Relaxed structures from a DFT study of B on Zn's site in Zn4SeS3 (P-43m)

They can include metastable forms and reference structures, such as a clean host or a free molecule. Learned potentials proposed many of the starting structures, and made any amorphous part.

A periodic cell (BS18Se6Zn23, charge +1), relaxed in r2SCAN:
48
Lattice="-5.4591 -5.4591 5.4591 -5.4591 5.4591 5.4591 -5.4591 0 -10.9182" pbc="T T T"
Zn -6.82 -1.358 -9.48
S -8.211 -0.05 -8.139
Zn -6.822 1.337 -6.888
Zn -9.57 -1.466 -6.799
Se -10.912 0.017 -5.457
S -8.159 2.717 -5.499
Se -5.494 -0.032 -5.411
Se -10.746 -5.298 -5.289
S -8.374 -2.943 -5.243
B -9.506 -4.072 -4.056
Zn -9.505 1.409 -4.053
Zn -6.9 -1.458 -4.002
S -10.7 -2.943 -2.921
S -8.183 0.004 -2.726
S -2.703 0.02 -2.687
S -10.951 2.711 -2.701
Zn -6.896 -4.01 -1.448
Zn -9.464 -1.464 -1.45
Zn -14.946 -1.358 -1.37
Zn -4.056 -1.382 -1.384
Zn -12.359 1.331 -1.377
Zn -6.86 1.431 -1.395
Zn -9.58 4.107 -1.434
Se -10.879 -0.035 -0.053
S -8.198 -2.75 0.017
Se -5.467 0.02 0.009
S -8.194 2.8 -0.046
Zn -12.349 -1.351 1.339
Zn -9.538 -4.052 1.448
Zn -6.85 -1.403 1.404
Zn -9.485 1.413 1.354
Zn -6.853 4.097 1.395
Zn -4.079 1.405 1.453
S -13.835 0.197 2.535
S -5.439 -2.76 2.723
S -10.966 -2.677 2.716
S -8.18 0.009 2.718
S -10.889 2.719 2.719
S -5.457 2.788 2.766
Zn -6.866 1.423 4.048
Zn -6.829 -4.029 4.101
Zn -9.527 -1.385 4.05
Se -10.945 0.033 5.411
S -8.207 -2.744 5.471
S -8.14 2.781 5.467
Zn -6.803 -1.46 6.803
Zn -9.485 1.404 6.817
S -8.156 -0.048 8.148

A periodic cell (BS18Se6Zn23, charge -1), relaxed in r2SCAN:
48
Lattice="-5.4591 -5.4591 5.4591 -5.4591 5.4591 5.4591 -5.4591 0 -10.9182" pbc="T T T"
S -8.183 -0.114 -8.114
Zn -6.783 1.375 -6.888
Zn -9.527 -1.536 -6.748
S -8.257 2.595 -5.56
Se -10.919 -0.061 -5.423
Se -5.494 -0.077 -5.404
Se -10.701 -5.357 -5.315
S -8.217 -3.022 -5.304
Zn -6.882 -1.494 -4.02
Zn -12.375 -1.4 -3.977
Zn -9.492 1.337 -4.036
Zn -4.103 1.395 -3.991
Zn -12.226 4.11 -4.04
S -11.012 -2.712 -2.756
S -8.166 -0.053 -2.713
S -2.657 0.016 -2.672
S -10.858 2.739 -2.744
S -8.676 -4.877 -2.585
Zn -9.533 -1.547 -1.461
Zn -6.79 1.427 -1.465
Zn -9.495 4.141 -1.461
Zn -6.867 -4.016 -1.416
Zn -4.008 -1.382 -1.374
Zn -12.227 1.39 -1.411
Se -10.752 0.005 -0.064
S -8.16 2.771 -0.058
Se -5.454 -0.017 0.013
S -8.178 -2.742 0.073
Zn -12.889 -0.848 0.584
B -14.189 0.665 0.968
Zn -6.881 -1.383 1.426
Zn -9.454 1.423 1.388
Zn -6.852 4.089 1.371
Zn -4.029 1.325 1.451
S -10.964 -2.684 2.66
S -5.464 -2.738 2.743
S -5.485 2.709 2.694
S -8.177 0.014 2.771
S -10.853 2.72 2.754
Zn -9.567 -1.478 4.013
Zn -4.143 4.026 4.049
Zn -6.817 1.377 4.088
Zn -6.792 -4.038 4.172
Se -10.904 0.018 5.423
S -8.22 -2.745 5.496
S -8.115 2.76 5.481
Zn -9.509 1.426 6.847
S -8.234 0.036 8.216

A periodic cell (BS18Se6Zn23, atomic moments summing to 0.5 μB), relaxed in r2SCAN:
48
Lattice="-5.4591 -5.4591 5.4591 -5.4591 5.4591 5.4591 -5.4591 0 -10.9182" pbc="T T T"
Zn -6.796 -1.328 -9.467
S -8.207 -0.055 -8.119
Zn -6.865 1.441 -6.855
Zn -9.565 -1.476 -6.797
Se -5.515 -0.045 -5.438
S -8.208 2.727 -5.44
S -8.278 -2.996 -5.333
B -9.094 -4.444 -4.442
Zn -9.513 1.373 -4.062
Zn -6.911 -1.463 -4.016
Zn -12.315 -1.429 -3.984
Zn -4.052 1.346 -4.049
S -10.973 -2.758 -2.72
S -8.2 -0.02 -2.717
S -2.654 0.02 -2.679
S -10.913 2.72 -2.73
S -5.454 2.71 -2.744
Zn -6.902 -4.017 -1.472
Zn -9.564 4.146 -1.474
Zn -9.598 -1.46 -1.449
Zn -14.964 -1.395 -1.405
Zn -4.031 -1.37 -1.39
Zn -12.315 1.35 -1.416
Zn -6.863 1.397 -1.402
S -8.191 2.805 -0.068
S -8.222 -2.758 -0.018
Se -10.881 0.007 -0.009
Se -5.468 -0.009 0.006
Se -16.148 0.11 0.119
Zn -12.283 -1.41 1.354
Zn -6.891 -1.416 1.379
Zn -9.488 1.435 1.362
Zn -4.051 1.361 1.425
Zn -6.84 4.082 1.377
S -13.726 0.126 2.461
S -5.463 -2.734 2.708
S -8.182 0.016 2.719
S -10.881 2.743 2.729
S -5.455 2.739 2.719
Zn -9.514 -1.412 4.047
Zn -6.785 -4.013 4.135
Zn -6.843 1.403 4.062
Se -10.938 0.026 5.392
S -8.196 -2.737 5.48
Se -5.476 -0.028 5.477
S -8.121 2.796 5.465
Zn -9.511 1.438 6.803
S -8.227 0.026 8.156

A periodic cell (BS18Se6Zn23, charge -3), relaxed in r2SCAN with forces of up to 0.18 eV/Å left:
48
Lattice="-5.4591 -5.4591 5.4591 -5.4591 5.4591 5.4591 -5.4591 0 -10.9182" pbc="T T T"
S -8.105 -0.002 -8.215
Zn -6.544 1.393 -7.039
Zn -9.515 4.066 -6.783
S -8.751 -3.183 -5.734
S -8.072 2.636 -5.571
Se -10.824 0.035 -5.53
Se -5.586 -0.101 -5.374
Se -10.87 5.379 -5.329
Zn -12.215 -1.374 -4.12
Zn -4.02 1.298 -4.106
Zn -9.476 1.456 -4.049
B -8.782 -2.674 -3.915
Zn -7.272 -1.28 -3.808
S -10.541 -2.535 -2.986
S -5.471 -2.672 -2.679
S -2.675 -0.016 -2.69
S -11.019 2.63 -2.673
S -5.319 2.645 -2.7
Zn -7.74 -3.76 -2.506
S -8.223 0.369 -2.434
Zn -4.048 -1.432 -1.404
Zn -9.53 -1.227 -1.305
Zn -12.424 1.315 -1.329
Zn -6.752 1.582 -1.203
Zn -9.633 3.875 -1.225
S -8.272 -2.783 -0.101
Se -11.007 0.015 0.14
Se -5.416 -0.025 0.06
S -8.197 2.688 0.237
Zn -6.938 -1.502 1.294
Zn -12.317 -1.576 1.447
Zn -3.986 1.397 1.425
Zn -6.768 4.117 1.401
Zn -9.574 1.4 1.584
S -5.517 -2.771 2.628
S -8.159 -0.07 2.748
S -5.407 2.721 2.732
S -13.544 -0.54 2.996
Zn -4.032 -1.433 3.943
Zn -6.83 1.385 4.018
Zn -6.727 -4.166 4.122
Zn -9.515 -1.396 4.15
Se -10.98 0.032 5.368
S -8.2 2.642 5.446
S -8.108 -2.761 5.464
Zn -9.57 1.266 6.813
Zn -6.855 3.978 6.804
S -8.17 -0.101 8.136

A periodic cell (BS18Se6Zn23, charge -2, atomic moments summing to 0.6 μB), relaxed in r2SCAN:
48
Lattice="-5.4591 -5.4591 5.4591 -5.4591 5.4591 5.4591 -5.4591 0 -10.9182" pbc="T T T"
S -8.137 -0.026 -8.233
Zn -6.697 1.306 -6.934
Zn -9.542 4.065 -6.804
S -8.573 -2.952 -5.609
S -8.089 2.663 -5.555
Se -10.873 0.04 -5.5
Se -5.59 -0.16 -5.36
Zn -12.23 -1.423 -4.114
Zn -4.067 1.295 -4.11
Zn -9.501 1.472 -4.064
B -8.825 -2.759 -3.762
Zn -7.099 -1.441 -3.72
S -10.593 -2.632 -2.927
S -2.699 -0.017 -2.723
S -11.01 2.644 -2.673
S -8.222 0.256 -2.549
Zn -7.607 -3.679 -2.25
Zn -4.006 -1.424 -1.373
Zn -9.559 -1.249 -1.316
Zn -12.415 1.312 -1.345
Zn -6.783 1.519 -1.285
Zn -9.569 3.913 -1.268
S -8.274 -2.769 -0.074
Se -5.434 -0.03 0.023
Se -16.292 -0.002 0.086
Se -11.01 0.009 0.12
S -8.169 2.69 0.156
Zn -6.892 -1.5 1.319
Zn -4.01 1.39 1.396
Zn -6.763 4.116 1.384
Zn -12.327 -1.531 1.495
Zn -9.521 1.367 1.499
S -5.482 -2.787 2.646
S -8.144 -0.071 2.731
S -5.418 2.714 2.712
S -10.808 -2.791 2.753
S -13.747 -0.361 2.775
S -10.846 2.721 2.8
Zn -4.118 -1.388 3.954
Zn -6.844 1.4 4.012
Zn -6.759 -4.17 4.095
Zn -9.517 -1.381 4.142
Se -11.001 0.046 5.343
S -8.129 -2.767 5.448
S -8.169 2.663 5.464
Zn -9.553 1.264 6.791
Zn -6.79 4.025 6.784
S -8.169 -0.1 8.143

A periodic cell (BS18Se6Zn23, charge -1), relaxed in r2SCAN:
48
Lattice="-5.4591 -5.4591 5.4591 -5.4591 5.4591 5.4591 -5.4591 0 -10.9182" pbc="T T T"
S -8.185 -0.082 -8.147
Zn -6.788 1.347 -6.936
Zn -9.522 -1.498 -6.769
S -8.16 2.683 -5.544
Se -10.87 -5.416 -5.389
Se -10.899 -0.012 -5.449
Se -5.458 -0.003 -5.449
S -8.273 -2.877 -5.189
Zn -12.241 -1.492 -4.078
Zn -9.509 1.427 -4.052
Zn -6.844 -1.411 -4.018
B -8.823 -3.542 -3.363
S -10.647 -2.865 -2.816
S -13.624 -0.09 -2.742
S -8.172 0.044 -2.717
S -2.718 0.007 -2.733
S -10.996 2.673 -2.685
Zn -7.341 -3.461 -1.881
Zn -9.486 -1.391 -1.381
Zn -3.995 -1.387 -1.369
Zn -6.844 1.423 -1.38
Zn -9.579 4.067 -1.448
Zn -12.405 1.335 -1.336
Se -10.921 -0.006 0.009
Se -5.438 -0.003 0.015
S -8.195 2.763 -0.037
S -8.211 -2.659 0.131
Zn -6.812 4.121 1.335
Zn -9.534 -4.053 1.439
Zn -12.373 -1.401 1.353
Zn -9.468 1.394 1.38
Zn -4.03 1.377 1.44
Zn -6.795 -1.399 1.469
S -13.876 -0.027 2.509
S -10.949 -2.699 2.732
S -5.471 2.727 2.703
S -10.785 2.782 2.704
S -5.411 -2.784 2.754
S -8.17 -0.005 2.754
Zn -6.818 -4.141 4.101
Zn -9.578 -1.346 4.128
Zn -6.854 1.41 4.057
Zn -4.145 4.082 4.097
Se -11.036 0.113 5.342
S -8.19 -2.748 5.46
S -8.177 2.699 5.478
Zn -9.539 1.293 6.808
Zn -6.813 4.064 6.806

A periodic cell (BS18Se6Zn23, charge -1), relaxed in r2SCAN with forces of up to 0.17 eV/Å left:
48
Lattice="-5.4591 -5.4591 5.4591 -5.4591 5.4591 5.4591 -5.4591 0 -10.9182" pbc="T T T"
Zn -6.718 -1.303 -9.498
Zn -8.983 -1.914 -7.248
Zn -6.816 1.353 -6.842
Se -10.7 -0.149 -5.626
S -8.111 2.745 -5.478
Se -10.66 -5.25 -5.277
Se -5.549 -0.101 -5.349
S -8.37 -2.953 -4.817
Zn -12.126 -1.456 -4.194
Zn -9.481 1.331 -4.158
Zn -4.112 1.381 -4.007
B -9.451 -4 -3.773
Zn -6.931 -1.469 -3.806
S -10.744 -2.922 -2.757
S -10.753 2.747 -2.831
S -2.694 0.04 -2.661
S -8.197 0.067 -2.629
Zn -12.749 1.852 -1.813
Zn -6.898 -4.006 -1.365
Zn -14.882 -1.324 -1.362
Zn -6.846 1.478 -1.359
Zn -9.569 4.066 -1.365
Zn -3.988 -1.378 -1.314
Zn -9.577 -1.333 -1.337
Se -11.056 0.17 -0.136
S -8.266 -2.716 0.03
Se -5.436 0.057 0.029
S -8.183 2.795 0.039
Zn -12.337 -1.241 1.325
Zn -6.895 -1.361 1.388
Zn -9.572 1.388 1.352
Zn -4.033 1.521 1.422
Zn -6.837 4.108 1.446
S -5.523 -2.747 2.627
S -10.97 -2.634 2.706
S -8.185 0.063 2.72
S -2.672 0.117 2.651
S -13.837 0.162 2.722
S -10.846 2.726 2.841
S -5.44 2.809 2.8
Zn -9.509 -1.352 4.032
Zn -6.751 -4.023 4.104
Zn -6.751 1.348 4.127
S -8.164 -2.702 5.395
Se -10.924 0.023 5.447
S -8.062 2.765 5.486
Zn -9.423 1.412 6.883
S -8.085 -0.157 8.061

A periodic cell (BS18Se6Zn23, charge -1), relaxed in r2SCAN:
48
Lattice="-5.4591 -5.4591 5.4591 -5.4591 5.4591 5.4591 -5.4591 0 -10.9182" pbc="T T T"
Zn -9.07 -1.887 -7.215
Zn -6.854 1.326 -6.859
Se -10.699 -0.177 -5.628
S -8.133 2.729 -5.491
Se -5.574 -0.118 -5.363
Se -10.691 -5.272 -5.321
S -8.374 -2.963 -4.79
Zn -12.156 -1.477 -4.217
Zn -9.492 1.326 -4.155
Zn -12.193 4.144 -4.092
Zn -4.139 1.368 -4.03
Zn -6.931 -1.472 -3.801
B -9.427 -3.977 -3.72
S -10.763 -2.938 -2.756
S -10.805 2.726 -2.846
S -2.74 0.011 -2.682
S -8.219 0.048 -2.635
Zn -12.825 1.871 -1.821
Zn -6.909 -4.034 -1.355
Zn -14.915 -1.34 -1.381
Zn -6.871 1.457 -1.369
Zn -9.608 4.033 -1.382
Zn -4.01 -1.418 -1.323
Zn -9.607 -1.339 -1.336
Se -11.086 0.155 -0.136
S -8.287 -2.73 0.016
Se -5.454 0.033 0.011
S -8.214 2.77 0.024
Zn -12.358 -1.265 1.32
Zn -9.598 1.365 1.344
Zn -6.918 -1.376 1.37
Zn -4.056 1.499 1.406
Zn -6.875 4.086 1.433
S -5.558 -2.774 2.604
S -2.691 0.088 2.619
S -10.993 -2.657 2.698
S -8.204 0.045 2.709
S -13.857 0.141 2.733
S -10.869 2.696 2.838
S -5.468 2.786 2.779
Zn -9.531 -1.37 4.017
Zn -6.785 -4.07 4.079
Zn -6.756 1.312 4.109
S -8.187 -2.727 5.373
Se -10.942 -0.009 5.446
S -8.08 2.723 5.469
Zn -9.455 1.386 6.865
S -8.104 -0.169 8.046

A periodic cell (BS18Se6Zn23, charge -1), relaxed in r2SCAN with forces of up to 0.10 eV/Å left:
48
Lattice="-5.4591 -5.4591 5.4591 -5.4591 5.4591 5.4591 -5.4591 0 -10.9182" pbc="T T T"
Zn -6.893 1.238 -6.836
Se -5.395 -0.029 -5.486
S -8.144 2.671 -5.532
Se -10.827 -5.415 -5.349
S -8.347 -2.679 -5.303
Zn -9.517 1.428 -4.052
Zn -6.807 -1.337 -4.008
B -8.97 -3.008 -3.539
S -10.713 -2.675 -2.905
S -2.703 -0.05 -2.723
S -8.169 0.08 -2.701
S -10.998 2.651 -2.67
S -5.381 2.665 -2.703
Zn -7.558 -3.646 -2.117
Zn -4.047 -1.434 -1.398
Zn -12.376 1.301 -1.363
Zn -6.812 1.421 -1.356
Zn -9.475 3.923 -1.386
Zn -9.486 -1.333 -1.34
S -8.208 -2.738 0.01
Se -10.966 -0.024 0.046
Se -5.44 -0.04 0.018
S -8.166 2.66 0.07
Zn -6.781 4.102 1.339
Zn -9.459 -4.094 1.417
Zn -12.288 -1.527 1.447
Zn -6.847 -1.458 1.395
Zn -9.512 1.35 1.441
Zn -4.05 1.386 1.407
S -5.467 -2.8 2.725
S -13.715 -0.298 2.66
S -8.175 -0.058 2.739
S -2.73 -0.073 2.707
S -10.891 2.725 2.712
S -5.451 2.723 2.714
Zn -4.152 -1.42 4.037
Zn -6.887 1.415 4.01
Zn -6.805 -4.193 4.118
Zn -9.553 -1.376 4.146
Zn -4.138 4.076 4.118
Se -11.021 0.076 5.336
Se -5.466 0.043 5.431
S -8.176 -2.773 5.455
S -8.19 2.692 5.462
Zn -6.856 -1.398 6.786
Zn -9.574 1.292 6.79
Zn -6.788 4.037 6.785
S -8.208 -0.057 8.184

A periodic cell (BS18Se6Zn23, atomic moments summing to 0.5 μB), relaxed in r2SCAN with forces of up to 0.19 eV/Å left:
48
Lattice="-5.4591 -5.4591 5.4591 -5.4591 5.4591 5.4591 -5.4591 0 -10.9182" pbc="T T T"
S -8.197 -0.075 -8.16
Zn -6.824 1.356 -6.925
Zn -9.554 -1.478 -6.801
Se -10.909 0 -5.455
Se -5.482 -0.005 -5.45
S -8.174 2.721 -5.522
Se -10.845 -5.416 -5.385
S -8.305 -2.87 -5.193
Zn -12.261 -1.483 -4.114
Zn -9.513 1.422 -4.058
Zn -6.87 -1.412 -4.021
B -9.176 -3.725 -3.725
S -10.638 -2.861 -2.854
S -8.177 0.028 -2.729
S -2.756 0.002 -2.734
S -10.984 2.709 -2.72
Zn -9.593 4.123 -1.49
Zn -6.861 -4.019 -1.406
Zn -9.466 -1.406 -1.411
Zn -4.062 -1.4 -1.391
Zn -12.389 1.341 -1.378
Zn -6.864 1.435 -1.402
S -8.22 2.798 -0.07
S -8.188 -2.729 0.026
Se -10.906 -0.007 -0.031
Se -5.473 0.007 -0.008
Zn -12.394 -1.33 1.335
Zn -9.554 -4.038 1.416
Zn -6.834 -1.411 1.417
Zn -9.503 1.423 1.357
Zn -4.055 1.366 1.422
Zn -6.883 4.063 1.396
S -13.775 0.263 2.601
S -5.454 -2.777 2.739
S -10.978 -2.666 2.703
S -8.19 0.001 2.71
S -10.895 2.73 2.719
S -5.481 2.713 2.708
Zn -6.822 -4.161 4.097
Zn -9.517 -1.407 4.054
Zn -6.868 1.392 4.055
Zn -4.146 4.08 4.074
S -8.19 -2.775 5.445
Se -10.939 -0.011 5.438
S -8.203 2.706 5.452
Zn -6.838 4.075 6.776
Zn -9.504 1.361 6.858
S -8.163 -0.087 8.161

A periodic cell (BS18Se6Zn23, atomic moments summing to 0.5 μB), relaxed in r2SCAN with forces of up to 0.15 eV/Å left:
48
Lattice="-5.4591 -5.4591 5.4591 -5.4591 5.4591 5.4591 -5.4591 0 -10.9182" pbc="T T T"
Zn -6.813 -1.353 -9.477
Zn -9.239 -1.69 -6.982
Zn -6.833 1.342 -6.875
Se -10.766 -0.121 -5.585
S -8.138 2.721 -5.487
Se -5.532 -0.08 -5.404
Se -10.737 -5.298 -5.267
S -8.417 -2.998 -5.02
Zn -12.202 -1.443 -4.159
Zn -9.504 1.35 -4.126
Zn -6.926 -1.481 -3.953
Zn -4.111 1.373 -4.015
B -9.521 -4.076 -3.878
S -10.748 -2.943 -2.826
S -10.847 2.725 -2.796
S -8.205 0.006 -2.698
S -2.721 0.023 -2.663
Zn -12.585 1.643 -1.541
Zn -6.909 -4.012 -1.403
Zn -9.549 -1.399 -1.389
Zn -14.916 -1.347 -1.357
Zn -6.867 1.426 -1.401
Zn -9.573 4.067 -1.419
Zn -4.037 -1.407 -1.342
Se -11.012 0.101 -0.136
S -8.251 -2.732 0.026
Se -5.468 0.02 0.015
S -8.193 2.78 -0.019
Zn -12.344 -1.286 1.315
Zn -9.542 1.387 1.331
Zn -6.867 -1.409 1.412
Zn -4.082 1.474 1.418
Zn -6.877 4.103 1.419
S -13.847 0.162 2.646
S -5.465 -2.784 2.684
S -10.981 -2.655 2.698
S -8.187 0.032 2.705
S -2.721 0.067 2.682
S -10.888 2.711 2.762
S -5.46 2.812 2.782
Zn -9.528 -1.358 4.028
Zn -6.804 -4.038 4.113
Zn -6.786 1.359 4.079
S -8.196 -2.706 5.429
Se -10.961 0.013 5.419
S -8.105 2.735 5.474
Zn -9.478 1.374 6.824
S -8.138 -0.086 8.106

A periodic cell (BS36Se12Zn47, charge +1), relaxed in r2SCAN:
96
Lattice="5.4591 10.9182 5.4591 5.4591 5.4591 -10.9182 -5.4591 10.9182 -5.4591" pbc="T T T"
Zn 1.352 15 -12.361
S 2.699 13.663 -10.956
Se -0.002 16.344 -10.888
S 2.725 19.075 -10.915
Zn 4.101 9.465 -9.572
Zn 1.397 12.293 -9.519
Zn -1.426 14.935 -9.499
Zn 4.037 14.967 -9.53
Zn 1.402 17.755 -9.496
Zn 4.057 20.405 -9.514
S 5.674 7.978 -8.38
S 2.769 10.863 -8.217
S -0.041 13.598 -8.151
S 5.454 13.646 -8.199
S 2.708 16.341 -8.172
S -0.015 19.066 -8.183
S 5.452 19.067 -8.193
S 2.722 21.81 -8.199
S 5.458 24.539 -8.196
Zn 4.105 6.78 -6.887
Zn 1.419 9.475 -6.886
Zn 6.912 9.461 -6.907
Zn 4.075 12.284 -6.876
Zn 6.854 14.969 -6.863
Zn 4.044 17.748 -6.853
Zn 1.387 20.409 -6.87
Zn 6.843 20.41 -6.872
Zn 4.055 23.195 -6.86
Zn -1.429 12.239 -6.814
Zn 1.373 14.942 -6.839
S 2.769 8.14 -5.499
Se 0.029 10.883 -5.464
Se 5.488 10.857 -5.513
S 2.735 13.609 -5.476
S 8.224 13.674 -5.454
Se 5.448 16.357 -5.457
S 2.699 19.071 -5.458
S 8.181 19.082 -5.457
Se 5.457 21.81 -5.455
S 2.73 24.543 -5.473
Se -0.054 16.317 -5.43
Se -5.287 11.069 -5.287
S -2.922 13.438 -5.244
Zn 1.401 6.835 -4.062
Zn -1.444 9.541 -4.107
Zn 4.08 9.482 -4.084
B -4.059 12.309 -4.06
Zn 1.421 12.295 -4.061
Zn 6.874 12.29 -4.096
Zn 4.048 14.95 -4.072
Zn 6.84 17.752 -4.06
Zn 4.044 20.401 -4.074
Zn -1.446 14.919 -4.006
Zn 9.554 14.991 -4.034
Zn 1.364 17.75 -4.045
S -2.927 11.115 -2.929
S -0.036 8.205 -2.761
S 2.745 10.883 -2.754
S 5.463 13.612 -2.761
S 2.701 5.403 -2.689
S 0.005 13.616 -2.734
S -2.717 16.385 -2.719
S 2.72 16.352 -2.737
S 8.186 16.359 -2.735
S 0.006 19.133 -2.696
S 5.447 19.082 -2.732
S 2.725 21.82 -2.735
Zn 1.345 4.006 -1.358
Zn 4.043 6.823 -1.385
Zn -1.424 6.856 -1.425
Zn 1.39 9.508 -1.421
Zn -1.433 12.33 -1.434
Zn 4.066 12.29 -1.42
Zn 1.406 14.946 -1.402
Zn 6.846 14.943 -1.416
Zn 4.059 17.737 -1.405
Zn -1.373 17.778 -1.374
Zn 1.425 20.454 -1.367
Se -0.001 5.474 -0.001
S 2.721 8.186 -0.005
Se -0.039 10.906 -0.04
Se 5.46 10.898 -0.013
S 2.729 13.608 -0.009
Se 0 16.334 -0.001
Se 5.465 16.351 -0.004
S 2.722 19.081 -0.004
Zn 1.41 6.863 1.41
Zn 4.056 9.511 1.393
Zn 1.394 12.279 1.392
Zn 6.859 12.295 1.376
Zn 4.05 14.95 1.384
Zn 1.393 17.736 1.391
S 5.463 13.62 2.722
S 2.724 16.345 2.722
S 2.758 10.914 2.758
Zn 4.092 12.323 4.092

A periodic cell (BS36Se12Zn47, charge -1), relaxed in r2SCAN:
96
Lattice="5.4591 10.9182 5.4591 5.4591 5.4591 -10.9182 -5.4591 10.9182 -5.4591" pbc="T T T"
S 2.702 21.785 -13.652
S 2.228 16.912 -13.52
Zn 1.386 15.035 -12.394
Zn 4.007 17.824 -12.354
S 2.734 13.683 -10.993
S 2.744 8.183 -10.929
Se -0.042 16.359 -10.904
S 2.694 19.141 -10.891
Zn 1.398 12.364 -9.585
Zn 4.056 14.975 -9.553
Zn 4.041 9.542 -9.482
Zn -1.458 15.003 -9.514
Zn 1.383 17.76 -9.543
Zn 4.038 20.431 -9.517
S 5.36 8.214 -8.232
S 2.704 10.975 -8.236
S 5.471 13.641 -8.221
S -0.009 13.673 -8.243
S 2.722 16.363 -8.199
S 5.461 19.092 -8.208
S 2.734 21.843 -8.18
S 5.494 24.541 -8.217
Zn 4.097 6.902 -6.881
Zn 6.747 9.437 -6.914
Zn 1.495 9.453 -6.912
Zn -1.311 12.296 -6.904
Zn 4.069 12.304 -6.888
Zn 1.387 14.963 -6.878
Zn 6.885 14.953 -6.892
Zn 4.067 17.754 -6.883
Zn 1.392 20.414 -6.879
Zn 6.883 20.407 -6.888
Zn 4.087 23.232 -6.857
Se 0.16 10.91 -5.555
Se 0.033 5.431 -5.458
Se 5.467 10.932 -5.459
S 2.738 13.642 -5.487
S 8.249 13.671 -5.471
Se -0.066 16.298 -5.458
Se 5.481 16.352 -5.488
S 2.716 19.063 -5.475
Se 5.476 21.808 -5.479
S 2.733 24.545 -5.472
S 2.726 8.136 -5.428
Se -5.231 10.992 -5.352
S -2.766 13.335 -5.341
Zn -1.955 10.035 -4.871
B -3.262 11.554 -4.51
Zn 4.053 9.509 -4.08
Zn 1.443 12.3 -4.058
Zn 6.892 12.328 -4.084
Zn 4.083 14.942 -4.099
Zn 9.608 15.016 -4.072
Zn 1.376 17.713 -4.084
Zn 6.901 17.734 -4.089
Zn 4.065 20.4 -4.082
Zn 1.343 6.876 -3.974
Zn -1.469 14.863 -4.04
S -0.082 8.277 -2.836
S 2.74 16.324 -2.774
S -0.046 19.058 -2.784
S 5.499 19.073 -2.769
S -2.698 5.436 -2.739
S 2.672 5.394 -2.656
S 5.442 8.162 -2.727
S 2.737 10.897 -2.723
S 0.022 13.617 -2.739
S 5.472 13.633 -2.745
S 8.222 16.352 -2.741
S 2.749 21.792 -2.743
Zn -1.325 6.913 -1.477
Zn 1.326 9.463 -1.467
Zn 4.12 17.699 -1.47
Zn 1.32 20.384 -1.453
Zn 4.028 6.836 -1.398
Zn 4.075 12.293 -1.419
Zn 1.416 14.946 -1.41
Zn 6.877 14.964 -1.425
Zn -1.41 17.72 -1.413
Zn 1.374 3.929 -1.295
S 2.682 18.955 -0.158
Se -0.02 5.439 -0.021
S 2.693 8.187 -0.02
Se -0.031 10.93 -0.05
Se 5.462 10.894 -0.005
S 2.742 13.614 -0.006
Se 0.002 16.339 -0.009
Zn 1.399 6.813 1.376
Zn 4.028 9.501 1.375
Zn 1.398 12.275 1.388
Zn 6.884 12.276 1.388
Zn 4.076 14.951 1.383
Zn 1.427 17.728 1.385
S 5.481 13.604 2.72
S 2.781 10.925 2.756
Zn 4.147 12.312 4.139

A periodic cell (BS36Se12Zn47, atomic moments summing to 0.5 μB), relaxed in r2SCAN:
96
Lattice="5.4591 10.9182 5.4591 5.4591 5.4591 -10.9182 -5.4591 10.9182 -5.4591" pbc="T T T"
Zn 1.339 15.067 -12.393
Zn 4 17.825 -12.371
Zn 4.046 12.315 -12.301
Zn 4.035 23.236 -12.312
S 2.693 13.712 -10.985
S 2.727 8.204 -10.899
Se 5.435 10.914 -10.882
Se -0.037 16.398 -10.921
Se 5.406 16.412 -10.945
S 2.685 19.107 -10.934
Se 5.442 21.836 -10.912
Zn 6.86 12.321 -9.505
Zn 1.384 12.363 -9.547
Zn -1.426 14.977 -9.525
Zn 4.038 14.984 -9.533
Zn 1.378 17.77 -9.52
Zn 6.859 17.771 -9.507
Zn 4.031 20.421 -9.534
Zn 4.044 9.517 -9.433
S 2.738 5.479 -8.174
S 0.004 8.2 -8.193
S 5.405 8.192 -8.181
S 8.156 10.91 -8.161
S 2.697 10.98 -8.19
S -0.026 13.656 -8.191
S 5.463 13.683 -8.191
S 2.704 16.373 -8.185
S 5.442 19.103 -8.196
S 2.716 21.838 -8.199
S 8.185 21.829 -8.181
S 5.466 24.562 -8.2
S 8.235 16.418 -8.139
Zn 4.047 6.943 -6.853
Zn 1.417 9.531 -6.861
Zn 6.743 9.492 -6.877
Zn -1.385 12.273 -6.874
Zn 4.053 12.349 -6.859
Zn 1.367 14.98 -6.854
Zn 6.869 15.009 -6.851
Zn 4.036 17.773 -6.866
Zn 1.385 20.427 -6.869
Zn 6.847 20.422 -6.862
Zn 4.041 23.233 -6.871
Zn 9.578 17.835 -6.79
Se 0.025 10.915 -5.456
S 2.711 13.667 -5.455
Se 5.449 16.393 -5.456
S 2.699 19.087 -5.458
Se 5.454 21.842 -5.472
Se 0.001 5.461 -5.449
S 2.695 8.197 -5.408
Se 5.45 10.966 -5.439
S 8.241 13.722 -5.443
Se -0.075 16.328 -5.433
Se -5.23 11.036 -5.348
S -2.817 13.386 -5.337
B -3.628 11.929 -4.454
Zn -1.378 9.492 -4.093
Zn 4.057 9.532 -4.055
Zn 1.407 12.322 -4.051
Zn 6.882 12.362 -4.07
Zn 4.05 14.983 -4.065
Zn 1.351 17.755 -4.058
Zn 6.865 17.778 -4.051
Zn 4.053 20.424 -4.08
Zn 1.396 6.835 -4.012
Zn -1.473 14.923 -4.004
Zn 9.582 15.055 -4.019
S -2.816 11.042 -2.995
S 2.699 5.396 -2.665
S -0.012 8.187 -2.712
S 5.432 8.171 -2.716
S 2.719 10.923 -2.718
S 0.005 13.658 -2.722
S 5.453 13.659 -2.731
S 2.718 16.382 -2.736
S -0.018 19.112 -2.72
S 2.726 21.821 -2.746
Zn 4.022 6.85 -1.38
Zn 1.377 9.534 -1.388
Zn 4.049 12.327 -1.41
Zn 1.4 14.993 -1.387
Zn 6.849 14.989 -1.412
Zn 4.07 17.77 -1.416
Zn 1.405 20.431 -1.403
Zn 1.338 3.994 -1.318
S 2.715 8.215 0.018
Se 5.454 10.923 -0.012
S 2.721 13.646 0.006
S 8.176 13.65 -0.016
S 2.732 19.087 -0.012
Zn 4.059 9.544 1.413
Zn 6.867 12.304 1.384
Zn 4.05 14.98 1.395
Zn 1.41 17.764 1.396
S 5.468 13.64 2.719
